First-principles data

- defect pyrochlore SnPbO₃: DFT-LDA N(E) within ~0.4 eV of EF 0.564 states/eV per atom
- CuCdAs (space group I4₁md): DFT (PBEsol) N(E) within ~0.2 eV of EF 0.354 states/eV per atom
- MnPdP (space group P-62m), spins 120° order: HSE12s N(E) within ~0.2 eV of EF 0.311 states/eV per atom, largest atomic spin magnetic moment 4.112 μ_B
- TiSTe (space group P3m1): r2SCAN+D3(BJ) V/N 23.4 Å³/atom
- IrAl2 (space group Fm-3m), -1% uniaxial strain along [111]: SCAN N(E) within ~0.2 eV of EF 0.393 states/eV per atom, average vF 8.922 10⁵ m/s, energy relative to the unstrained structure 0.887 meV/atom, tension-positive uniaxial stress -1.718 GPa
- TiAlAgSe₄ (space group I4̄): HSE03 computed electronic band gap 1.81 eV
- Ta6FeAlGa (space group P-6), +1% uniaxial strain along [0001], other dimensions held: DFT (PBEsol) N(E) within ~0.2 eV of EF 0.604 states/eV per atom, energy relative to the unstrained structure 1.284 meV/atom, tension-positive uniaxial stress 2.555 GPa
- Rb2KAg3Sb2 (space group R-3m), +2% biaxial strain in the (10-10) plane: B3LYP computed smallest valence-to-conduction band gap at the same k-point 2.418 eV
- Zr₂TiC₂ (space group Immm), (001) in-plane biaxial strain of +3%: PET-OMat-S (machine-learned potential) V/N 15.1 Å³/atom
- AgPd (space group P2₁/m), using the AuAg cell parameters: MACE-MPA-0 (machine-learned potential) bulk modulus B 71 GPa
- CuCoW₂Nb₄ (space group R3̄m): DFT (PBEsol) bulk modulus B 216 GPa
- CdI2-type SiS2 (space group P-3m1), +2.25% shear strain between [0001] and [11-20]: HSE06+D3 mean nearest-neighbor separation 2.287 Å, min. S–1NN distance 2.287 Å, d_max from S to its first coordination shell 2.289 Å
- Al₅Ga₃PAs₇ (space group R3m), at 4.5 GPa: MVS computed electronic band gap 1.87 eV
- Hf₂Ge (space group I4/mcm), under biaxial strain of +1.6% in the (110) plane, other dimensions fixed: HSE06 hybrid DFT (remark: doubtful) N(E) within ~0.2 eV of EF 0.358 states/eV per atom
- CrSiO₃ (space group Pmma), collinear up-up-down state: HSE06 hybrid DFT computed electronic band gap 3.37 eV
- ZrLi₂Cs₂Se₄ (space group C222): optB88-vdW V/N 31.9 Å³/atom
- CrZr₆As₂ (space group P6̄2m), at 10 GPa: MS-PBEl N(E) within ~0.2 eV of EF 0.733 states/eV per atom
- ZrPdF₆ (space group R3̄), at 3 GPa: DFT (PBEsol) reflectance R at λ = 589 nm 4.746 %, refractive index at a wavelength of 589 nm 1.557, k at 589 nm 0.009, refractive index at a wavelength of 193 nm 1.544, k at 193 nm 0.171
- PbSr₂Ba₃O₆ (space group C2): DFT (PBEsol) formation energy per atom -2.45 eV/atom
- HfAu₂Cs₂Se₄ (space group C222), using the Cs₂Ag₂HfSe₄ cell parameters: DFT (PBEsol) bulk modulus B 25 GPa
- PbMgSe2 (space group P4/mmm): r2SCAN meta-GGA calculated density 6.916 g/cc, mean nearest-neighbor separation 3.045 Å, a-axis lattice constant 3.572 Å, lattice constant c 14.66 Å, mean distance between the magnesium site and the 10 closest atoms 3.129 Å
- PtCa₂O₄ (space group Cmmm), at 12 GPa: DFT (PBEsol) (remark: doubtful) directionally averaged hole effective mass (harmonic mean) 1.545 m_e
- Zn₂Cd₂Se₃Te (space group C2): HSE06 hybrid DFT formation energy per atom -0.74 eV/atom
- Ga₂ZnAg₂S₅ (space group Cm), (001) in-plane biaxial strain of -1.5%: HSE06 hybrid DFT computed smallest valence-to-conduction band gap at the same k-point 1.745 eV
- C₁₂H₄F₄At₂O₂ (space group P1̄): HSE06+D3(BJ) computed smallest valence-to-conduction band gap at the same k-point 1.865 eV, directionally averaged hole effective mass (harmonic mean) 6.295 m_e
- MoSi₃C₄ (space group Fmm2), ordered Aem2 structure: r2SCAN meta-GGA total magnetic moment per atom 0.25 μB per atom
- Pb₃MgSe₂Te₂ (space group Cmm2): DFT (PBEsol) Debye temperature (elastic) 180.2 K
- Cu₂InYTe₄ (space group P2/m): HSE06 hybrid DFT optical absorption threshold at 10 per micron 1.748 eV, reflectance R at λ = 589 nm 36.65 %, refractive index at a wavelength of 589 nm 3.897, k at 589 nm 0.790, refractive index at a wavelength of 193 nm 1.668, k at 193 nm 2.207
- Pb₂CSn (space group Ama2): r2SCAN meta-GGA computed electronic band gap 0.00 eV
- SnSrO₃ (space group Imma), +3.6% uniaxial deformation along [010]: evGW0@r2SCAN computed electronic band gap 3.73 eV; vs measured: unstrained SnSrO3 (Pnma): band gap = 4.16 eV
- SnS₂ (space group R3̄m), at 4 GPa: SevenNet-l3i5+D3(BJ) (machine-learned potential) V/N 20.8 Å³/atom
- Al₂Ca₂SiGeO₈F₂ (space group C2): MS1 V/N 11.3 Å³/atom